4H-SiC, (N_i–N_i) defect complex, 4H phase, S = 1/2 center with net charge -1 e, local symmetry close to C1
functional: PBEsol on HSE06 geometries
remark: this charge is never the stable one
summed spin population Σρ(C): 0.40 electrons
summed spin population Σρ(N): 0.38 electrons
summed spin population Σρ(Si): 0.22 electrons